1. thortveitite-type scandium disilicate: MACE-MPA-0 (machine-learned potential) formation energy -3.34 eV per atom
2. In4Ga3PAs6 (R3m, no. 160): DFT (PBE) formation energy -0.26 eV per atom